[DFT-PBEsol] orthorhombic Cs2Se (space group Fdd2, orthorhombic), (010) surface plane, 4.8 Å thick film: mean distance to the nearest neighbour = 3.498 Å, distance between the film's outermost nuclei = 2.621 Å, shortest distance between two atoms = 3.498 Å
[optB86b-vdW] tetragonal SnAs (space group I4mm, tetragonal), neutral As-site vacancy (V_As), Sn-rich case, periodic cell with 32 atoms (remark: doubtful: it includes the strain energy of another functional's geometry): formation energy = 0.7 eV